Relaxed structures from a DFT study of the gas-phase protolysis Mo(CH2CHCH2)Cp(CO)2 + H2O2 → Mo(OOH)Cp(CO)2 + CH3CHCH2

They can include metastable forms and fragments. Learned potentials proposed many of the starting structures.

A free molecule (7 C, 6 H, 1 Mo and 4 O atoms, singlet), relaxed in ωB97X-D3(BJ):
18
pbc="F F F"
Mo 0.483 -0.314 -0.176
C -0.293 1.842 0.511
H 0.391 2.656 0.752
C -0.734 0.823 1.411
H -0.503 0.768 2.474
C -1.595 -0.061 0.69
H -2.151 -0.901 1.103
C -1.645 0.398 -0.664
H -2.23 -0.043 -1.47
C -0.856 1.584 -0.756
H -0.662 2.15 -1.667
C 0.173 -2.033 -1.067
O -0.068 -3.046 -1.558
C 1.018 -1.644 1.163
O 1.299 -2.448 1.941
O 1.763 0.156 -1.717
O 2.486 0.421 -0.507
H 3.125 -0.309 -0.464

The products' complex (10 C, 12 H, 1 Mo and 4 O atoms, singlet), relaxed in ωB97X-D3(BJ):
27
pbc="F F F"
Mo -0.102 -0.322 0.079
C -0.332 2.516 -1.878
H 0.573 2.277 -2.456
H -0.4 3.615 -1.816
C -0.284 1.959 -0.474
H -1.136 2.234 0.153
C 0.919 1.673 0.2
H 0.994 1.861 1.274
H 1.857 1.707 -0.365
C 0.707 -1.679 1.87
H 0.458 -1.408 2.895
C 1.817 -1.201 1.139
H 2.621 -0.579 1.525
C 1.698 -1.698 -0.198
H 2.429 -1.562 -0.994
C 0.498 -2.478 -0.274
H 0.149 -3.041 -1.139
C -0.128 -2.44 1.011
H -1.06 -2.925 1.295
C -2.035 -0.438 -0.468
O -3.118 -0.564 -0.807
C 0.133 -0.284 -1.919
O 0.228 -0.311 -3.061
O -0.851 0.564 1.78
H -1.21 2.166 -2.443
O -1.985 -0.17 2.291
H -2.441 0.528 2.78
